DFT results

compound; space group; case; method; remark; surface energy [J/m2]
WC-type NbN (11-20) surface; P-6m2; 4.4 Å film; DFT (PBEsol); -; 3.25
In2NAs; P3m1; (11-20) surface, 7.9 Å film; DFT (PBE); -; 0.19
monoclinic AlGa5As6 (010) surface; Cm; 18.3 Å film; PET-OMat-S (machine-learned potential); -; 0.54
Ge2SiC; P3m1; (11-20) surface, 3.5 Å film; DFT (PBEsol); -; 0.68
hexagonal ZrWN2 (11-20) surface; P-6m2; 5.5 Å film; DFT (PBEsol); -; 0.99
monoclinic HfSnO4 (001) surface; P2_1/m; 13.6 Å film; DFT (PBE); -; 1.16
trigonal InGa2AsSb2 (11-20) surface; P3m1; 8.8 Å film; DFT (PBE); -; 0.33
hexagonal Ga3PAs2 (10-10) surface; P6_3mc; 10.2 Å film; PET-MAD-S 1.6 (machine-learned potential); -; 0.63
monoclinic CoPdSi2 (001) surface; P2_1; 13.8 Å film; DFT (PBE); doubtful: it includes the strain energy of another functional's geometry; 1.09
orthorhombic BaSi (001) surface; Cmcm; 16.4 Å film; DFT (PBE); doubtful: it includes the strain energy of another functional's geometry; 0.45
cubic RuTe2 (001) surface; Pa-3; 9.6 Å film; SevenNet-0 (machine-learned potential); -; 0.60
tetragonal Pb3S2Se (110) surface; I4/mmm; 11.9 Å film; DFT (LDA); doubtful: it includes the strain energy of another functional's geometry; 0.30
InAl2Sb3; Imm2; (100) surface, 4.4 Å film; DFT (PBEsol); -; 0.48
rock-salt LiH (110) surface; -; 5.6 Å film; DFT (PBE); -; 0.79
monoclinic TiPdSi2 (010) surface; P2_1/m; 7.1 Å film; PET-OMAD-S (machine-learned potential); -; 1.42
HfNi3; P63/mmc; (0001) surface, 12.9 Å film; DFT (r2SCAN); doubtful: it includes the strain energy of another functional's geometry; 2.26